Calculated properties

DFT-HSE06 gives C on O's site with added H near the interface of amorphous SiO2 on amorphous InGaZnO4 (2.5 Å into the amorphous InGaZnO4 from interface 2) (remark: one site in one model; its depth differs with its charge; this method missed its lab check) an isotropic HFCC (115In) of the atom with the largest spin population, charge state 0 of 6538.6 MHz.
DFT-HSE06 gives interstitial H near the interface of pseudomorphic In0.5Ga0.5As on InP(001) (3.4 Å into the InP from interface 1, bonded to 1 P at charge +1, bonded to 1 In at charge -1) (remark: one site in one model; this method missed its lab check) an isotropic HFCC (115In) of the atom with the largest spin population, charge state 0 of 3532.3 MHz.